Crystal  Symmetry  Case  Method  E_f [eV per atom]
NaPbVO5  C2/c, no. 15  -  r2SCAN+U  -1.87
vaterite LuBO3  C2/c  -  DFT-HSE06  -3.22
Y3Pd15Bi2  P63/mmc  no spin  DFT-r2SCAN  -0.62
Sn4Os3O14  Pmn2_1, no. 31  -  DFT-r2SCAN  -1.50
Ni2RuSi6  P-3m1, no. 164  -  DFT-r2SCAN  -0.35
Mg8InTe6Se3  P1, no. 1  -  HSEsol  -1.02
TiSi2(BH4)4F8  F-43m, no. 216  -  r2SCAN+rVV10  -1.17
Zn2PdO4  P4_122, no. 91  -  DFT-HSE06  -1.03
LaCuZn  Pnma, no. 62  -  DFT-r2SCAN  -0.29
Ag5Cr3O12  P-3m1, no. 164  -  DFT-r2SCAN  -1.18
Ba2InZrO5F  P4mm, no. 99  -  DFT-HSE06  -2.94
HfSb  Cmcm, no. 63  -  DFT-r2SCAN  -0.62
YB3C3  Pm-3n, no. 223  -  DFT-r2SCAN  -0.11
LaAgSe  P6_3/mmc, no. 194  -  DFT-r2SCAN  -1.24
LiBeSb  P63mc  -  DFT-r2SCAN  -0.34
Ca2C3  Pa-3, no. 205  -  r2SCAN+rVV10  -0.26